the reaction Ir(cod)(Cp)* → Ir(cyclo[CCHCHCHCH])(cod)* + H* on Ir(111) precovered with 5.6 CO per nm², 1.61 nm² cell, cod: 1,5-cyclooctadiene; RPBE//rev-vdW-DF2 (remark: the barrier may be too low, as DFT didn't follow the whole path); change in transition-state energy from the clean surface, with both energies relative to the gas 0.80 eV
dissociation of adsorbed N₂H₄ into 2 adsorbed NH₂ on Rh(111) at a Cp precoverage of 1.3 nm⁻², in-plane cell area 1.57 nm²; optB88-vdW//rev-vdW-DF2 (remark: the same calculation in rev-vdW-DF2 missed its lab check on clean surfaces' barriers; the clean surface's cell may differ in width); change in transition-state energy from the clean surface, with both energies relative to the gas 0.21 eV
reaction SiO* → O* + Si* on Si-terminated Mo3Si(110) precovered with 11.8 O per nm², simulation cell of 1.35 nm² in the surface plane; rev-vdW-DF2 (remark: this method missed its lab check on clean surfaces' barriers; the layer has a lower arrangement that the search missed; the barrier may be too high, as the path starts above the reactants' lowest state; the saddle has no imaginary mode on a rigid slab; the surface itself rearranges; the layer rearranges into a higher form than its reference, and a lower one may exist); change in transition-state energy from the clean surface, with both energies relative to the gas 1.06 eV
elementary step CH3OH* → CH3* + OH* over Ru(10-15) at a PhEt precoverage of 1.8 per nm², 1.69 nm² cell, PhEt: ethylbenzene; optB88-vdW//rev-vdW-DF2 (remark: the same calculation in rev-vdW-DF2 missed its lab check on clean surfaces' barriers; the clean surface was searched harder than the layer; only an estimate, as no saddle converged; the clean surface's cell may differ in width); change in transition-state energy from the clean surface, with both energies relative to the gas 0.59 eV
bond-breaking step MoOF4* → MoF4* + O* on zinc-precovered molybdenum (110), 14.3 Zn nm⁻², simulation cell of 1.12 nm² in the surface plane; optB88-vdW//rev-vdW-DF2 (remark: the same calculation in rev-vdW-DF2 missed its lab check on clean surfaces' barriers; DFT didn't follow the whole path; it binds differently on the clean surface); change in transition-state energy from the clean surface, with both energies relative to the gas 3.83 eV